PBEsol predicts that Sn3PbSe2Te2 (Imm2) (remark: doubtful: the cell and its end members may not have kept one structure) has a mixing energy relative to Pb2SeTe and Sn2SeTe in the I41/amd structure of 3.438 meV/atom.

HSE06 gives SnPbSeTe (I-4m2) (remark: doubtful: it includes the strain energy of another functional's geometry) a mixing energy relative to Pb2SeTe and Sn2SeTe in the I41/amd structure of 5.533 meV/atom.